formula	space group	method	result
ZrCo₂B₂	I4/mmm	DFT-r2SCAN	theoretical band gap 0.00 eV
CsBrF2	P4/mmm	DFT-HSE06	formation energy -1.77 eV per atom
MgTi₂CN₂	P6₃/mmc	DFT-r2SCAN	volume 10.0 Å³ per atom
CaCd2Ge2	I4/mmm	r2SCAN+rVV10	density 6.05 g/cm³; cohesive energy 2.89 eV/atom; states at Fermi level 0.374 per eV per atom